DFT results

| compound | case | method | remark | result |
|---|---|---|---|---|
| bare TiN(100) | reaction RuCpEt(CO)2 → Ru(C5H5)(CO)2* + Et* (RuCpEt(CO)2 = dicarbonyl(cyclopentadienyl)(ethyl)ruthenium) at a full inhibitor layer of acetic acid (bound by AcOH → C2H3O2* + ½ H2; 5.6 per nm²), less one molecule per cell,, 1.78 nm² cell | r2SCAN+rVV10 | - | reacting Ru-C distance at the transition state 3.02 Å; reacting C-Ti distance at the transition state 3.88 Å |
| bare Cu(111) | reaction Ru(tmm)(CO)3 → Ru(tmm)(CO)2* + CO* (Ru(tmm)(CO)3 = tricarbonyl(trimethylenemethane)ruthenium) at a full inhibitor layer of imidazole (bound by imidazole → C3H3N2* + ½ H2; 6.1 per nm²), less one molecule per cell,, 1.48 nm² cell | r2SCAN+rVV10 | an unconfirmed saddle | reacting Ru-C distance at the transition state 2.84 Å; reacting C-Cu distance at the transition state 1.93 Å |